{"formula": "InGaZnO4 (amorphous, quench rate = 3 K/ps)", "case": "O atom (bonded to 1 In and 2 Ga; 2.88 Å from the defect) at an O vacancy holding one H (charge -1; as H on metal; the missing O was bonded to 2 In and 1 Ga; nearest metals Ga at 1.7 Å, In at 1.8 Å, In at 2.2 Å, Ga at 3.3 Å and Zn at 3.5 Å)", "xc": "LAK on r2SCAN geometries", "remark": "such values missed their lab check; a learned potential made the glass; it may ionize in a larger cell; metals trap two of the electrons, and in HSE06 such forms are almost never as stable as charge +1", "nuclear quadrupole coupling constant C_Q of ¹⁷O [MHz]": 4.19}